rev-vdW-DF2 gives CH3C* on Al-terminated γ-TiAl(110) (1.37 nm² cell) (remark: not checked against measurements; the surface itself rearranges) an adsorbate formation energy averaged over the layer, 8.8 nm⁻², with chemical potentials set by CH4(g) and H2(g) of 2.05 eV and an adsorbate formation energy averaged over the layer, 9.5 nm⁻², with chemical potentials set by CH4(g) and H2(g) of 2.13 eV.
PBEsol on r2SCAN+rVV10 geometries predicts that a shorted capacitor of polar (Pca21) Hf0.5Zr0.5O2 (001) between Ru(0001) electrodes (8 cation planes thick, ordered alloy, hcp Ru strained to fit the film, abrupt single-domain model, polarization counted from cubic fluorite) (remark: the same calculation in r2SCAN+rVV10 missed its lab check; the electrode is strained by up to 5.9%; includes any change in the interface's bonding) has an electron barrier change ΔΦn upon polarization switching (away from the electrode minus toward it) of -0.19 eV.
PBEsol + a wind-force scattering model predicts that the jump of one host Al atom into a neighboring Al vacancy in purple plague (space group Fm-3m) (3.01 Å jump with fractional vector 0, 0, 0.5) (remark: the same calculation in r2SCAN missed its lab check) has an electromigration wind-force coefficient K, Z*_wind × ρ, with j parallel to the jump vector (negative = force in the direction of electron flow) of -65 micro-ohm cm.
B2GP-PLYP-D3(BJ)//ωB97X-D3(BJ) gives dissociative ionization of gaseous MoHF2 into MoHF + F⁺ + 2 e⁻ by electron impact (remark: not checked against measurements) a thermodynamic threshold energy at 0 K of 22.73 eV.
r2SCAN on r2SCAN+rVV10 geometries gives a surface O atom (bonded to Ir, and to C of the adsorbate; 0.8 Å above the adsorbate-free surface's top heavy atom) beside intact adsorbed aniline on Ir(111), with a quarter layer of O in fcc hollows (2×2) (coverage 0.98 per nm²) (remark: a bond of the surface opens) a ground-state Bader charge of O of -1.01 e and an atoms-in-molecules (AIM) charge on O with the core vacancy present and its charge counted of -0.68 e.
ωB97M-V without VV10//ωB97X-D3(BJ) predicts that gaseous FeH2(CO)2 (name: dicarbonyldihydridoiron) (remark: not checked against measurements) has an isotropic static electronic polarizability of 9.56 Å^3.
r2SCAN meta-GGA gives an O atom (of a hydroxyl; neighbours Zn at 1.92 Å (which has 3 O), Zn at 2.04 Å (5 O); H at 0.990 Å; 0.99 Å from the defect) at an O vacancy holding two H (charge +2; as one H on metal and a hydroxyl; the missing O was bonded to 1 In, 1 Ga and 2 Zn; nearest metals Ga at 1.9 Å, Zn at 2.0 Å, Zn at 2.2 Å, In at 3.1 Å and Ga at 3.5 Å) in amorphous In-Ga-Zn oxide (In:Ga:Zn = 1:3:6) (remark: not checked against measurements; a learned potential made the glass; without the cell's charged background, about 0.2 eV higher per unit of positive charge; with the core hole its sign may differ) an O 1s binding energy shift without final-state effects, relative to the O average in the defect-free film of 0.52 eV and an O 1s binding energy shift without final-state effects, relative to the same atom in the absence of the defect of 1.21 eV.
r2SCAN+rVV10//rev-vdW-DF2 gives CCHCHCHCCHCH2CO* → CH2CHCCHCHCHC* + CO* on Rh(111) (remark: not checked against measurements; the slab's lower magnetic state isn't used) a ΔEr (each adsorbed species calculated separately) of -0.92 eV.